First-principles data

compound; space group; system; functional; remark; result
ordered Hf0.5Zr0.25Ti0.25Te2; No. 12; sheet, 2-layer-thick film; rVV10; -; electronic DOS in a window of about ±0.2 eV centered on the Fermi energy 0.317 states/eV per atom
MgAu2Ga; P63/mmc; (10-10) surface, 11.4 Å film; r²SCAN+SOC; -; electronic DOS in a window of about ±0.2 eV centered on the Fermi energy 0.323 states/eV per atom
Fe7Ga3; No. 12; -; BEEF-vdW; -; "electronic DOS in a window of about ±0.2 eV centered on the Fermi energy 0.537 states/eV per atom; spin polarization around the Fermi energy -42.45 %; maximum spin magnetic moment on a single atom 2.389 Bohr magnetons"
FePt2; No. 141; (0 0 1) slab, 5.7 Å thin film; DFT-HSE06; -; "electronic DOS in a window of about ±0.2 eV centered on the Fermi energy 0.521 states/eV per atom; maximum spin magnetic moment on a single atom 3.772 Bohr magnetons"
Sc5MoN6; No. 12; (0 1 0) slab, 4.7 Å thin film; DFT-r2SCAN; -; electronic DOS in a window of about ±0.2 eV centered on the Fermi energy 0.500 states/eV per atom
La2Rh2Bi; No. 127; (1 0 0) slab, 11.5 Å thin film; DFT-HSE06; doubtful; electronic DOS in a window of about ±0.2 eV centered on the Fermi energy 0.425 states/eV per atom
Mg6ZnIn2; P-62m; (10-10) surface, 7.0 Å film; r²SCAN+rVV10; -; electronic DOS in a window of about ±0.2 eV centered on the Fermi energy 0.416 states/eV per atom
BaNi2Si; No. 194; -; DFT-HSE06; -; electronic DOS in a window of about ±0.2 eV centered on the Fermi energy 0.568 states/eV per atom
trinickel aluminide (Ni3Al); No. 59; -; r²SCAN+rVV10; -; electronic DOS in a window of about ±0.2 eV centered on the Fermi energy 1.203 states/eV per atom
Sc3PdGa2; P4/mmm; -; DFT-HSE06; -; electronic DOS in a window of about ±0.2 eV centered on the Fermi energy 0.313 states/eV per atom
MgZrPd2; No. 123; (1 1 0) slab, 4.5 Å thin film; optB88-vdW; -; electronic DOS in a window of about ±0.2 eV centered on the Fermi energy 0.594 states/eV per atom
Sr2Pd4P3; No. 119; (1 0 0) slab, 8.4 Å thin film; r²SCAN+rVV10; -; electronic DOS in a window of about ±0.2 eV centered on the Fermi energy 0.426 states/eV per atom
LaTaSi3; No. 194; -; r²SCAN-L; -; electronic DOS in a window of about ±0.2 eV centered on the Fermi energy 0.442 states/eV per atom
Y2Ir3Ga; No. 194; (10-10) slab, 4.7 Å thin film; DFT-HSE06; -; electronic DOS in a window of about ±0.2 eV centered on the Fermi energy 0.608 states/eV per atom
Sc3IrGa5; No. 189; (10-10) slab, 22.8 Å thin film; DFT-PBEsol; -; electronic DOS in a window of about ±0.2 eV centered on the Fermi energy 0.520 states/eV per atom
ZrAuIn; P63mc; (11-20) surface, 6.9 Å film; HISS; -; electronic DOS in a window of about ±0.2 eV centered on the Fermi energy 0.650 states/eV per atom